Computed values

We ran PBEsol on a film with its surfaces parallel to the (001) planes of HfC (~14 Å thick, outermost Hf replaced by Zr) and found that its DOS within ~0.2 eV of EF is 0.129 states/eV per atom.
We ran PBE+rVV10L on ordered W0.5Mo0.5GeSi [No. 38] and found that its DOS within ~0.2 eV of EF is 0.147 states/eV per atom.
When the (11-20) surface of Pb3Ge2Si [P3m1] (9.0 Å film) is calculated with PBE (remark: doubtful), the DOS within ~0.2 eV of EF is 0.149 states/eV per atom.
We ran r2SCAN on the (001) face of η-Sn4Au [No. 68] (thickness t = 13.0 Å) (remark: doubtful) and found that its DOS within ~0.2 eV of EF is 0.408 states/eV per atom.